Computed values

Crystal & Symmetry & System & Functional & Remark & Result \\
\hline
adsorbed CH on Ru(0001) with preadsorbed O at 11.8 atoms/nm² & - & 1.02 nm² of surface per periodic cell & rev-vdW-DF2 & - & d_min(C–Ru), adsorbate C to surface Ru 1.99 Å; internal C-H bond length of the adsorbate 1.10 Å \\
amorphous InGaZnO4 & - & O atom (bonded to 1 In, 1 Ga and 2 Zn; 2.87 Å from the defect) at an O vacancy (charge +2; the missing O was bonded to 1 In, 1 Ga and 2 Zn; nearest metals Zn at 2.2 Å, Zn at 2.4 Å, In at 2.4 Å, Ga at 3.0 Å and In at 3.6 Å) & LAK on r2SCAN geometries & such values missed their lab check; a learned potential made the glass; includes a lasting rearrangement of the glass & oxygen-17 quadrupolar coupling C_Q 2.45 MHz \\
NiAl & Pm-3m & freestanding 1.21 nm (110) film, 6 atomic layers thick, top surface covered by an ordered chlorine overlayer at 8.6 atoms nm⁻² & r²SCAN & - & adsorption height of Cl relative to the highest film atom 1.73 Å; closest contact distance from adsorbed chlorine to any nickel atom 2.31 Å; closest contact distance from adsorbed chlorine to any aluminum atom 2.42 Å; shortest distance from adsorbed Cl to Cl 2.86 Å \\
Na substitutional at the Sn site of freestanding single-layer 1T-SnS2 & - & - & r2SCAN+rVV10 & the same atoms are lower as another defect; a lower bound, as the guest's own compounds aren't counted; not checked against measurements & formation energy of the neutral defect, Sn-rich, relative to body-centred cubic Na 2.18 eV; formation energy of the neutral defect, S-rich, relative to body-centred cubic Na 0.80 eV \\
Si & Fd-3m & ordered alloy with Ge on 1 of 16 Si sites, neutral Si15Ge cell of symmetry F-43m, in shear on (111) along [11-2], other stresses relaxed & r²SCAN & - & relative volume change at 1.4% shear strain 0.0 %; relative volume change at 3.5% shear strain 0.0 %; relative volume change at 7% shear strain -0.1 %; relative volume change at 10.5% shear strain -0.3 %; relative volume change at 14% shear strain -0.5 %; relative volume change at 17.5% shear strain -0.9 % \\
rutile TiO2 & P42/mnm & interstitial Cr, with the pure elements as reservoirs & HSE & a lower state may be missing; an unsure finite-size correction; a hybrid suits this metal reservoir poorly; not checked against measurements & formation energy at the VBM for charge state +6 -11.83 eV \\
α-cristobalite SiO2(101) with a single-silanol density of 4.9 nm⁻² & - & band of the symmetric Si-O stretch of O bonded to C and Si (mixed with the motion of the slab's own bonds; the lower in wavenumber of 2 such; one mode per cell) at the reacting site after the step O-H* + SiPh(OMe)3 → O-SiPh(OMe)2* + MeOH, cell covering 1.6 square nanometres & rev-vdW-DF2 & the product may have lower forms & mean length of the bonds involved in the stretch 1.654 Å \\
Si(001) with an overlayer of Si4O5N2 & - & Si atom (bonded to 1 O at 1.65 Å and 3 Si at 2.34 to 2.51 Å; 1.1 Å into the Si from the interface) in a stack & HSE06 ΔSCF & atoms' shifts narrowly missed their lab check; one small model of the interface; the frozen core made Si's shifts 12% too large in test molecules & core-level shift (CLS) of Si 2p from its mean binding energy at interior sites of the silicon layer 1.04 eV \\
Si(001)-2x1:H containing one Ge atom in the subsurface position right below the reaction site & - & reaction H* + H* → H2(g) (recombinative desorption) at neighbouring atoms of two dimers in one row (Si-H and Si-H), cell cross-section 2.36 nm² parallel to the surface & HSE06-D3(BJ)//r2SCAN+rVV10 & r2SCAN+rVV10 missed its lab check on barriers & activation energy Ea 2.30 eV; reverse activation energy from the adsorbed products 0.04 eV; max(Ej − Ei) over all states i and later states j of the reaction path, including the desorbed state 2.34 eV \\
Mn substituting for Al at the Σ5 (310)[001] symmetric tilt grain boundary in L12 Al3Sc & - & solute coverage 0.95 atoms/nm² & PBEsol + Landauer transport & the same calculation in r2SCAN missed its lab check on pure metals' clean boundaries; what a magnetic solute adds depends strongly on the functional; may not be converged & specific resistance, ↑ spin channel only 3.64 fΩ m²; spin-down resistance-area product 3.74 fΩ m² \\
Mo(OH)* ⟶ Mo* + OH* dissociation on the Si-terminated (110) facet of Mo3Si & - & - & RPBE//rev-vdW-DF2 & - & reaction barrier measured from the adsorbed reactant 0.78 eV \\
hydroxyl-terminated wurtzite ZnO(0001) with bridging OH at a surface density of 5.6 nm⁻² & - & surface O atom (bonded to H and 2 Zn; accepting an H bond from O; 0.1 Å above the adsorbate-free surface's top heavy atom) beside reacted EtOH (split into C2H5O (on Zn) and H (on O)), surface coverage 0.92 nm⁻² & HSE06 ΔSCF on r2SCAN+rVV10 geometries & the slab has an unscreened polarization field; the slab's own field lowers the top's lines by roughly 0.2 eV against the substrate's; other products may be lower & O 1s BE (vs. E_vac of the adsorbate-free surface, one-point calibration to experiment) 534.64 eV; O 1s core-level shift with respect to the substrate line 1.53 eV \\